Calculated properties

* half-Heusler RuTaSb: r²SCAN, for one domain at 0 K size of the longitudinal piezoelectric coefficient d along c 0.0 pC/N
* Ca₂FeAlO₅ (tetracalcium aluminoferrite) (Ima2): r²SCAN+U, for one domain at 0 K size of the longitudinal piezoelectric coefficient d along c 3.9 pC/N
* Ga₂GeTe (I4̄2d): r²SCAN, for one domain at 0 K size of the longitudinal piezoelectric coefficient d along c 0.0 pC/N
* InAlN2 (Pna21): r²SCAN, for one domain at 0 K size of the longitudinal piezoelectric coefficient d along c 5.4 pC/N
* VMg₂N₃ (Cmc2₁): r²SCAN, for one domain at 0 K size of the longitudinal piezoelectric coefficient d along c 33.2 pC/N
* AlGaO₃ (Pna2₁): r²SCAN+rVV10, for one domain at 0 K size of the longitudinal piezoelectric coefficient d along c 2.5 pC/N
* ZnCd₂S₃ (Imm2): r²SCAN, for one domain at 0 K size of the longitudinal piezoelectric coefficient d along c 0.9 pC/N
* chalcopyrite zinc silicon arsenide: r²SCAN+rVV10, for one domain at 0 K size of the longitudinal piezoelectric coefficient d along c 0.0 pC/N
* γ-bismuth tungstate: PBEsol, for one domain at 0 K size of the longitudinal piezoelectric coefficient d along c 27.8 pC/N
* CdMgTe₂ (P4̄m2): r²SCAN+rVV10, for one domain at 0 K size of the longitudinal piezoelectric coefficient d along c 0.0 pC/N
* BeTe (F-43m): r²SCAN, for one domain at 0 K size of the longitudinal piezoelectric coefficient d along c 0.0 pC/N
* CrBaTeO₆ (C2): r²SCAN, for one domain at 0 K size of the longitudinal piezoelectric coefficient d along c 0.0 pC/N
* chalcopyrite magnesium silicon arsenide: r²SCAN+rVV10, for one domain at 0 K size of the longitudinal piezoelectric coefficient d along c 0.0 pC/N
* HgBeS2 (I-42d): r²SCAN, for one domain at 0 K size of the longitudinal piezoelectric coefficient d along c 0.0 pC/N
* InZn₂CuS₄ (Pmn2₁): r²SCAN, for one domain at 0 K size of the longitudinal piezoelectric coefficient d along c 3.0 pC/N
* Ga₂TeS₂ (I4₁md): r²SCAN+rVV10, for one domain at 0 K size of the longitudinal piezoelectric coefficient d along c 2.6 pC/N
* Sr2Fe2O5 (Ima2): r²SCAN+U+rVV10, for one domain at 0 K size of the longitudinal piezoelectric coefficient d along c 3.8 pC/N
* VMnLiF₆ (P321): r²SCAN+U, for one domain at 0 K size of the longitudinal piezoelectric coefficient d along c 0.0 pC/N
* Cd₃Se₂S (Cmc2₁): r²SCAN, for one domain at 0 K size of the longitudinal piezoelectric coefficient d along c 7.5 pC/N
* Ag₃PSe₄ (Pmn2₁): r²SCAN, for one domain at 0 K size of the longitudinal piezoelectric coefficient d along c 10.4 pC/N
* La3Ga5ZrO14 (P321): r²SCAN, for one domain at 0 K size of the longitudinal piezoelectric coefficient d along c 0.0 pC/N
* Al₂TeS₂ (I4₁md): r²SCAN+rVV10, for one domain at 0 K size of the longitudinal piezoelectric coefficient d along c 3.4 pC/N
* orthorhombic FeGaO3 (Pna21): r²SCAN+U, for one domain at 0 K size of the longitudinal piezoelectric coefficient d along c 3.9 pC/N
* V₂CoK₂O₇ (P4̄2₁m): r²SCAN+U, for one domain at 0 K size of the longitudinal piezoelectric coefficient d along c 0.0 pC/N